First-principles data

compound, space group, method, result
NaBiMgO4, Imma, DFT (r2SCAN), volumetric mass density 5.66 g/cm^3; energy relative to competing phases 33 meV/atom; cohesive energy 4.08 eV atom⁻¹
BaMg2In2, I4/mmm, DFT (PBEsol), volumetric mass density 4.77 g/cm^3; total density of states (TDOS) at EF 0.47 per eV per atom
LiScNi2Sb2, P-4m2, r2SCAN+rVV10, volumetric mass density 6.38 g/cm^3; cohesive energy 4.17 eV atom⁻¹; total density of states (TDOS) at EF 0.484 per eV per atom
LiSrSb, Pnma, DFT (r2SCAN), volumetric mass density 4.35 g/cm^3; energy relative to competing phases -79 meV/atom; cohesive energy 3.11 eV atom⁻¹